DFT results

HfNi(101) [#62], spin polarisation off; DFT (r2SCAN); work function 3.2 eV